First-principles data

- reaction AlH(Cp)* → AlH* + (Cp)* on Al-terminated NiAl(100): rev-vdW-DF2 (remark: this method puts whole depositions too far uphill; an adsorbate's ring lies on the surface, and has nearly left its metal) reaction energy (each species adsorbed separately) -0.63 eV
- one Hf atom filling a monovacancy 0.7 Å beneath the Mo(111) surface: RPBE on rescaled rev-vdW-DF2 geometries (remark: the same calculation in rev-vdW-DF2 missed its lab check on pure metals) substitution energy (Hf taken from solid Hf, Mo returned to solid Mo) -0.16 eV, segregation energy (from the like site 5.2 Å deep, negative if this site is favored) -0.09 eV
- a-In–Ga–Zn–O with cation ratio In:Ga:Zn = 4:2:3, Ga atom (bonded to 4 O; 3.30 Å from the defect) at an O vacancy holding one H (charge -1; as H on metal; the missing O was bonded to 2 In and 2 Zn; nearest metals In at 1.7 Å, In at 2.1 Å, Zn at 2.3 Å, Zn at 2.3 Å and In at 3.2 Å): HSE06 on r2SCAN geometries (remark: such values missed their lab check; a learned potential made the glass; metals trap two of the electrons, and in HSE06 such forms are almost never as stable as charge +1) quadrupole coupling C_Q of ⁷¹Ga 19.7 MHz
- a shorted capacitor of wurtzite Al0.67Sc0.33N (0001) on Pt(111) and under Au(111), 8 cation planes thick, ordered alloy with zigzag chains of the rarer cation, fcc Pt and fcc Au strained to fit the film, abrupt single-domain model, polarized toward the top interface: r2SCAN+rVV10 (remark: the same calculation in HSE06 missed its lab check) electron barrier (interface that the polarization points away from) 1.76 eV, electron barrier (interface that the polarization points toward) 1.45 eV, hole barrier (interface that the polarization points away from) 1.41 eV, hole barrier (interface that the polarization points toward) 1.73 eV
- interstitial Sc solute atom in organically modified silicate glass (SiCOH) with two methyl groups to every three Si, charge 0, mean over cells' lowest sites: r2SCAN meta-GGA (remark: not checked against measurements; the glass is a bond-switching model) solution energy (against bulk Sc) 1.03 eV, solution energy (against a free Sc atom) -2.98 eV
- a free-standing (010) film of 6 cation layers cut from polar orthorhombic (Pca21) ZrO2, polar axis c, 2×1 cell, bare, doped with 2 Al for Zr and 1 O vacancy per 54 Å² cell, dopants in the second cation layer: r2SCAN+rVV10 (remark: this method missed its lab check; the doped film is only metastable with the dopants in the middle; includes a rearrangement of a face with the dopants in the middle) segregation energy from the film's middle (negative if favorable) -0.131 eV per Al
- bixbyite Y₂O₃, hafnium–vacancy defect pair (Hf_Y–Va_O), charge 0, spin 1/2, on the Y site with 6 O at a mean 2.28 Å, about C1 symmetry, nucleus: O with 4 Y at 2.23 to 2.31 Å, 2.31 Å from the atom with the most spin: HSE06 hybrid DFT isotropic ¹⁷O hyperfine coupling a -12.1 MHz, axial ¹⁷O hyperfine coupling b (A∥ = a + 2b) -3.13 MHz, quadrupole coupling eQVzz/h of ¹⁷O -1.09 MHz, field-gradient asymmetry η 0.22, net spin on the atom (in its Voronoi cell) 0.062 electrons, net s spin on the atom (in its PAW sphere) 0.001 electrons
- 3C-SiC [F4̄3m], aluminum–vacancy defect pair (Al_Si–Va_Si), in the lowest form on its migration path: GGA-PBEsol (remark: the pair may not be bound; not checked against measurements) relaxation volume (charge -1, Fermi level at the valence band top) -6.5 Å³, relaxation volume (charge -1, Fermi level at the conduction band bottom) -5.9 Å³
- BN [F4̄3m], manganese at the boron position, charge 0, spin 2, about D2d symmetry, nucleus: N with 4 B at 1.54 to 1.57 Å, 3.99 Å from the atom with the most spin, mean of 4 alike: HSE06 hybrid DFT (remark: the ground state is unsure) net p spin on the atom (in its PAW sphere) 0.005 electrons
- monoclinic HfO₂ [P2₁/c], calcium–fluorine defect pair (Ca_Hf–Fᵢ), net spin 0 μB at charge -1 and 1 μB at charge -2: r2SCAN meta-GGA (remark: the same atoms are lower as another defect; a lower electronic state was found; it has rearranged away from the named sites; one charge is never the lowest (negative U); the host also self-traps holes; from an extrapolated curve; such barriers missed their lab check, and real ones can be far lower) Marcus capture barrier (hole capture at charge -2) 0.13 eV
- one molybdenum adatom on a 1×1 commensurate titanium overlayer two atomic layers thick on Ta(110): GGA-PBEsol (remark: not checked against measurements; the program warned about an electronic state; the added element's arrangement is assumed) hopping diffusion barrier in the easiest direction 0.486 eV
- InGaZnO4 [P2/m], Ga on Zn's site next to interstitial O, with its cations ordered, net spin 1 μB at charge 0 and 0 μB at charge -1: HSE06 hybrid DFT (remark: one charge is never the lowest (negative U)) transition level above valence band (0/-1) 1.71 eV, transition level below conduction band (0/-1) 1.31 eV
- titanium boride TiB₂ [P6/mmm], Cl bound to the Ti vacancy, Cl next to 6 B and 2 Ti, including the vacancy's formation, Cl taken from HCl with release of H2, removed Ti referred to the pure element: RPBE on rescaled r2SCAN geometries (remark: not checked against measurements) solution energy (without zero-point energy) 11.14 eV, solution energy (with zero-point energy from r2SCAN) 11.15 eV
- HfO₂ (polar orthorhombic Pca2₁) doped with Gd on 6.25% of the cation sublattice and charge-balanced by vacancies on 1.56% of O sites, (111) film at +3% biaxial strain, one quasi-random Hf30Gd2O63 cell, uniform polarization reversal through the tetragonal structure: GGA-PBEsol (remark: the same calculation in r2SCAN+rVV10 missed its lab check; the tetragonal structure is no minimum here, so the path may pass by others; real films switch at far lower fields) intrinsic coercive field from the path's steepest slope (forward) 17.9 MV/cm, intrinsic coercive field from the path's steepest slope (backward) 3.7 MV/cm
- gaseous Ru(OH)Cl3: PBE0-D3(BJ)//ωB97X-D3(BJ) energy of the triplet relative to the singlet 21.4 kJ/mol
- splitting of Pt(CH₃)₂(CO)* into co-products Pt(CH₃)₂* and CO* on the (111) face of platinum: r2SCAN+rVV10//rev-vdW-DF2 (remark: this method puts whole depositions too far uphill) reaction energy (each species adsorbed separately) -0.27 eV